Calculated properties

compound & case & theory & remark & weakening of adsorption relative to the clean surface (positive if weaker) [eV] \\
\hline
Mo((CH3)3CN)2(N(CH3)2)2 adsorbed on Mo(321) precovered with 7.8 H per nm² & 1.67 nm² cell & optB88-vdW//rev-vdW-DF2 & the same calculation in rev-vdW-DF2 missed its lab check on clean surfaces; an adsorbed state may be short-lived & 0.61 \\